PET-OMat-S (machine-learned potential) gives the (100) surface of Y3Sc2InN6 (C2/m) (15.0 Å film) a surface energy of 2.27 J/m2.

r2SCAN+rVV10 gives a Fe dopant on a Hg site in wurtz-stannite Cu2HgSiS4 (1 in 4) a substitution energy of -0.49 eV.

r2SCAN+rVV10 predicts that the (110) surface of LaZrPd2 (P4/mmm) (9.5 Å film) (remark: doubtful: it includes the strain energy of another functional's geometry) has a surface energy of 1.24 J/m2.

DFT (LDA) predicts that a Se dopant on an As site in In2AlAs2Sb (I-4m2) (1 in 10) (remark: doubtful: it includes the strain energy of another functional's geometry) has a substitution energy of -0.14 eV.

MS1 predicts that a neutral Zr vacancy in MgZrPdCu (F-43m) (32-atom cell) has a density of states within about 0.4 eV of the Fermi level of 0.616 states/eV per atom.

DFT (r2SCAN) gives the (010) surface of double perovskite La2MnNiO6 (P2_1/c) (8.1 Å film) a largest spin moment on one atom of 2.737 μB.

DFT (r2SCAN) gives a neutral Hf vacancy (14-fold site) in Hf6VSb2 (P31m) (27-atom cell, from the pure elements) a formation energy of 0.98 eV.

DFT (PBEsol) gives an Au dopant on a Ni site in CoNi2Ga6 (P-3m1) (1 in 8) (remark: doubtful) a substitution energy of 0.31 eV.

WC gives SrLaRu2Si2 (P4mm) a density of states within about 0.4 eV of the Fermi level of 0.637 states/eV per atom.

DFT (r2SCAN) predicts that an In dopant on a Si site in Sc3Zn4Si2 (P31m) (1 in 6) has a lattice constant a of 6.521 Å, a lattice constant c of 4.114 Å, a mean distance from the doped site to its 9 nearest neighbours of 2.805 Å and a change in volume per atom of 2.569 %.

DFT (r2SCAN) gives an Au dopant on a Rh site (site 1 of 2) in Ca2Rh4NiB4 (Fmmm) (1 in 12) a lattice constant a of 5.469 Å, a lattice constant b of 9.479 Å, a lattice constant c of 11.17 Å, a mean distance from the doped site to its 4 nearest neighbours of 2.291 Å and a change in volume per atom of 1.058 %.

DFT (r2SCAN) predicts that a Mn dopant on a Sn site in ilmenite CdSnO3 (1 in 8) has a net spin moment of the cell of 3 μB and a largest spin moment on one atom of 2.679 μB.